DFT results

1. hexagonal Y2ScZn6 (space group P6/mmm, hexagonal): r²SCAN unscreened Drude plasma frequency ħω_p 5.16 eV, minimum unscreened plasma energy over polarizations 4.41 eV, energy of the lowest-lying plasmon 13.58 eV, negative of the ratio of the real to the imaginary part of the permittivity at 633 nm 0.57, percentage of solar radiation absorbed by an opaque slab 39 %, daylight transmittance of a 10 nm film 43 %
2. monoclinic Hf2Ga2Al3 (space group C2/m, monoclinic): r²SCAN second-order elastic constant C44 110 GPa, second-order elastic constant C55 74.2 GPa, second-order elastic constant C66 84.2 GPa, second-order elastic constant C15 7.7 GPa, second-order elastic constant C25 -2.2 GPa, second-order elastic constant C35 -6.4 GPa
3. monoclinic V3CoRh6 (space group P2_1/m, monoclinic): r²SCAN bare plasma frequency ω_pl 2.87 eV, rms electron group velocity at E_F 2.35 ×10⁵ m/s, bulk resistivity × electron mean free path 15.9 ×10⁻¹⁶ Ω m², lowest Drude plasma frequency 2.18 eV, ω_p,max 3.30 eV, resistivity × MFP along the best axis 12.0 ×10⁻¹⁶ Ω m²
4. orthorhombic Sb3PoO9 (space group Cmcm, orthorhombic): r²SCAN effective mass of holes in the c direction 2.9 mₑ, m_h* along b 6.2 mₑ, hole effective mass along a 8.2 mₑ